| Compound | Space group | Method | Result |
|---|---|---|---|
| C₂₆H₂₄Cl₂N₈NiO₁₀S₂ | P-1, #2 | r²SCAN+rVV10 | number of 3p electrons per chlorine atom in filled states 1.4; mean energy of the filled chlorine 3p states measured from the valence band edge -8.25 eV |
| C₁₁H₁₄O₂S | P2₁, #4 | r²SCAN+rVV10 | number of 3p electrons per sulfur atom in filled states 2.8; mean energy of the filled sulfur 3p states measured from the valence band edge -4.38 eV |
| C₂H₂AgClN₂S₂ | P2₁2₁2₁, #19 | r²SCAN+rVV10 | number of 1s electrons per hydrogen atom in filled states 0.6; mean energy of the filled hydrogen 1s states measured from the valence band edge -8.32 eV; number of 3p electrons per sulfur atom in filled states 4.0; mean energy of the filled sulfur 3p states measured from the valence band edge -3.59 eV; number of 3p electrons per chlorine atom in filled states 5.7; mean energy of the filled chlorine 3p states measured from the valence band edge -2.13 eV |
| K2MoF5 | C2/c | r²SCAN+U | number of 3p electrons per potassium atom in filled states 6.0; mean energy of the filled potassium 3p states measured from the valence band edge -12.19 eV; number of 4d electrons per molybdenum atom in filled states 3.8; mean energy of the filled molybdenum 4d states measured from the valence band edge -2.53 eV; number of 2p electrons per fluorine atom in filled states 5.7; mean energy of the filled fluorine 2p states measured from the valence band edge -4.15 eV |